First-principles data

MACE-MPA-0 (machine-learned potential) run on tetragonal CaCuFeP2 (space group I-4m2) (remark: not the ground state) finished: cell volume per atom = 15.3 Å³/atom
DFT (PBEsol) run on hexagonal MnNi3 (space group P63/mmc) finished: bulk modulus B = 196 GPa
SevenNet-0 (machine-learned potential) run on Mo3Pt5 (space group Pbam) finished: Debye temperature (elastic) = 253.1 K
TPSS run on monoclinic HfZrTiRuN4 (space group P2/m), +4.5% biaxial strain in the (001) plane finished: DOS within ~0.2 eV of E_F = 0.791 states/eV per atom
r2SCAN meta-GGA run on IrAgNi2Al4 (space group R-3m) finished: DOS within ~0.2 eV of E_F = 0.328 states/eV per atom, arithmetic mean of the Voigt and Reuss shear moduli = 67.19 GPa, VRH-averaged elastic modulus E = 178.2 GPa, C11 = 289.2 GPa, C12 = 127.6 GPa, C13 = 103.8 GPa
r2SCAN meta-GGA run on trigonal Cd2Zn4S5Te (space group P3), -4.5% biaxial strain in the (0001) plane finished: m_e* = 0.17 m₀
DFT (PBEsol) run on cubic TiFe4Ir (space group F-43m) finished: DOS within ~0.2 eV of E_F = 1.211 states/eV per atom, spin polarisation in the vicinity of the Fermi level = -13.33 %, arithmetic mean of the Voigt and Reuss shear moduli = 112.4 GPa, VRH-averaged elastic modulus E = 288.1 GPa, C11 = 334.3 GPa, C12 = 162.4 GPa
r2SCAN meta-GGA run on hexagonal LaFe2Sn (space group P63/mmc), on the lattice of LaFe2Ge finished: DOS within ~0.2 eV of E_F = 0.742 states/eV per atom, spin polarisation in the vicinity of the Fermi level = -44.26 %, largest single-site spin moment (m_max) = 2.532 Bohr magnetons
DFT (PBEsol) run on tetragonal Nb5Mn4Cu (space group P4/mmm) finished: cell volume per atom = 14.0 Å³/atom
DFT (PBEsol) run on orthorhombic TiCoSi (space group Pnma), +2% uniaxial strain along [100] finished: spectral reflectance at 589 nm = 57.14 %, real refractive index (589 nm) = 3.666, real refractive index (193 nm) = 1.789, k (193 nm) = 1.842
rev-vdW-DF2 run on C4H5BrIN3 (space group P-1) (remark: doubtful) finished: hole effective mass m_h* harmonically averaged over directions = 5.070 m₀
SevenNet-0 (machine-learned potential) run on orthorhombic FePtPd3Mn3 (space group Pmm2) (remark: not the ground state; without LO-TO splitting) finished: highest optical phonon frequency at Γ = 224 1/cm
DFT (PBEsol) run on monoclinic Sc2V2O7 (space group C2/m), spins ferromagnetic finished: largest single-site spin moment (m_max) = 0.960 Bohr magnetons
HSE06 hybrid DFT run on monoclinic Ag3Cl5 (space group C2/m), +2% uniaxial strain along [010] finished: computed E_gap = 0.00 eV
SevenNet-0 (machine-learned potential) run on rhombohedral MnNi2Al4 (space group R-3m) (remark: without LO-TO splitting) finished: highest optical phonon frequency at Γ = 282 1/cm
HSE06@PBE run on rhombohedral Sr3As2O8 (space group R-3m), on the lattice of Sr3Nb2O8 finished: computed E_gap = 5.36 eV